Computed values

With r2SCAN meta-GGA, we obtain for LuGa₂Al₄P₇ (space group Imm2, orthorhombic) (at 1 GPa) an a-axis lattice constant of 3.898 Å, a cell parameter along the b axis of 3.899 Å, a unit-cell edge length c of 39.22 Å, a mass density of 3.561 g/cc, a nearest-neighbor distance averaged over all atoms of 2.384 Å and a shortest Ga–X distance (X in the first shell) of 2.368 Å. Calculations on Cd$_3$PbTe$_4$ (space group #215) with MN12-SX yield a calculated min. direct gap of 1.964 eV. Calculations on WIrCoCu (space group F-43m) (at 2 GPa) with HSE06 hybrid DFT yield an electronic density of states near the Fermi level (within about 0.2 eV) of 0.425 states/eV per atom, a spin polarisation of the electronic states near the Fermi level of 70.26 % and a maximum atom-resolved spin moment of 1.693 μB. Calculations on BRh$_3$Zr (space group #221) with r2SCAN meta-GGA yield a volume of 13.9 Å³ per atom. With HSE06 hybrid DFT, we obtain for Cs$_2$F$_6$FeRb (space group #87) (alternating spin-up and spin-down (110) planes) a maximum atom-resolved spin moment of 4.346 μB. Calculations on Pb$_3$S$_6$Te$_2$Zn$_5$ (space group #156) with r2SCAN meta-GGA yield a mass density of 5.397 g/cc, a nearest-neighbor distance averaged over all atoms of 2.495 Å, an a-axis lattice constant of 4.046 Å, a unit-cell edge length c of 30.30 Å and an average distance from the Pb site to its 4 nearest neighbors of 2.881 Å. With r2SCAN meta-GGA, we obtain for AuCuInPd (space group #47) an electronic density of states near the Fermi level (within about 0.2 eV) of 0.371 states/eV per atom and a mean Fermi velocity ⟨v$_F$⟩ of 7.750 10⁵ m/s. With r2SCAN meta-GGA, we obtain for Lu4CO3 (space group Cmmm) an electronic density of states near the Fermi level (within about 0.2 eV) of 0.251 states/eV per atom. Calculations on InPd$_2$Ti (space group #123) with RPA@r²SCAN yield a formation energy of -0.62 eV/atom. With SOGGA, we obtain for Al$_3$FeMn$_2$ (space group #123) (+2% biaxial strain parallel to (001)) a net magnetic moment μ of 0.00 μB/atom. With mBEEF, we obtain for Hg$_2$SSe$_2$Zn (space group #36) a volume of 26.0 Å³ per atom. Calculations on ZnTlN3O6 (space group R3) (on the lattice of CdTlN3O6) with DFT (PBEsol) yield a calculated min. direct gap of 2.061 eV. With MACE-MPA-0 (machine-learned potential), we obtain for AsBaO$_3$ (space group #225) (remark: without LO-TO splitting) an ω$_{max}$(Γ) of 517 cm⁻¹. With DFT (PBEsol), we obtain for MgZnPb2P4O16 (space group C2/m) (on the lattice of MgZnSn2P4O16) a hole effective mass m$_h$* harmonically averaged over directions of 1.869 m_e. With PET-OMat-S (machine-learned potential), we obtain for CoFe$_3$Mn$_3$Pt (space group #99) a bulk modulus K of 98 GPa. Calculations on HfVSb (space group I4/mmm) with r2SCAN meta-GGA yield a mass density of 10.14 g/cc, a nearest-neighbor distance averaged over all atoms of 2.802 Å, an a-axis lattice constant of 4.045 Å, a unit-cell edge length c of 14.06 Å and an average distance from the Hf site to its 9 nearest neighbors of 2.941 Å. Calculations on N$_3$NbVZr (space group #44) (-1.6% biaxial strain parallel to (001)) with DFT (PBEsol) yield a net magnetic moment μ of 0.04 μB/atom. Calculations on BiCl$_6$MnRb (space group #149) with DFT (PBEsol) yield a bulk modulus K of 15 GPa. With N12, we obtain for P$_2$Po$_3$ (space group #166) an electronic density of states near the Fermi level (within about 0.2 eV) of 0.204 states/eV per atom. Calculations on CaN$_2$O$_8$Zr (space group #147) with mBJ (remark: doubtful) yield an electron effective mass of 4.24 m_e. With MACE-MPA-0 (machine-learned potential), we obtain for Sc3Y2Ga2N7 (space group R3m) an elastic stiffness c44 of 79.03 GPa, a Hill-averaged Poisson ratio of 0.294, a polycrystalline longitudinal elastic wave velocity v$_l$ of 7.218 km/s, a speed of sound (shear waves, polycrystal) of 3.900 km/s and a θ$_D$ from the mean sound velocity of 568.3 K. Calculations on Sn4SSe6Te (space group P3m1) with HISS yield a calculated energy gap of 0.00 eV. With HSE12, we obtain for AgCu$_2$In$_5$ (space group #8) (-2.4% biaxial strain in (001), no Poisson relaxation) (remark: doubtful: the k-mesh, or the interpolation on it, may be too coarse) an electronic density of states near the Fermi level (within about 0.2 eV) of 0.257 states/eV per atom. With HSE06 hybrid DFT, we obtain for BiO$_2$SbSe (space group #65) (-2.25% biaxial strain in (001), no Poisson relaxation) a calculated energy gap of 0.37 eV. Calculations on N$_5$Zr$_4$ (space group #87) (+1.6% biaxial strain parallel to (001)) with r2SCAN meta-GGA yield an a-axis lattice constant of 7.380 Å, a unit-cell edge length c of 4.402 Å, a mass density of 6.025 g/cc, a nearest-neighbor distance averaged over all atoms of 2.189 Å, a shortest N–X distance (X in the first shell) of 2.184 Å and a maximum first-shell N–neighbour separation r$_{max}$ of 2.497 Å. Calculations on hexagonal La2O3 (space group P-3m1) with DD-PBE0 yield a calculated energy gap of 5.70 eV. In experiments on it, the band gap is 6.0 eV (indirect, approximate). Calculations on V3Cr3RhGa (space group R3) with PET-OMat-S (machine-learned potential) yield a modulus of rigidity (Hill average) of 100.0 GPa, a Hill Young's modulus E$_H$ of 256.0 GPa, an elastic stiffness c11 of 322.3 GPa, an elastic stiffness c12 of 126.4 GPa, an elastic stiffness c13 of 133.1 GPa and an elastic stiffness c33 of 312.8 GPa. With SevenNet-0 (machine-learned potential), we obtain for N$_5$NbTi$_4$ (space group #139) a modulus of rigidity (Hill average) of 119.7 GPa, a Hill Young's modulus E$_H$ of 316.2 GPa, an elastic stiffness c11 of 454.5 GPa, an elastic stiffness c12 of 306.7 GPa, an elastic stiffness c13 of 127.1 GPa and an elastic stiffness c33 of 615.7 GPa. Calculations on ordered Cu$_2$Hf$_{0.5}$Zr$_{0.5}$Se$_3$ (space group #6) (uniaxial strain ∥ [010]: -1.6%) with r²SCAN+D3(BJ) yield a strain energy per atom of 2.148 meV/atom and a uniaxial normal stress (compression negative) of -1.938 GPa. With DFT (PBEsol), we obtain for Al$_4$IrNi$_2$Pt (space group #38) a formation energy of -0.80 eV/atom. With DFT (PBEsol), we obtain for Mn2CoIn (space group F-43m) (remark: doubtful) an orbital moment m$_{orb}$ of the most strongly magnetic element of 0.015 μB. Calculations on GeO$_2$Sc$_2$ (space group #139) with MACE-MPA-0 (machine-learned potential) yield a volume of 16.0 Å³ per atom.